Calculated properties

Compound & System & Theory & Remark & Substitutional energy [eV] \\
\hline
Cr$_2$GaC MAX phase & Zr at the Ga position, 1 of 8 replaced & AM05 & doubtful: it includes the strain energy of another functional's geometry & -0.05 \\